Computed values

* alpha-SnSe (space group Pnma), carriers: electrons: full matrix elements in PBEsol, on HSE06's bands electron mobility calculated with full electron–phonon matrix elements 260 cm2/V·s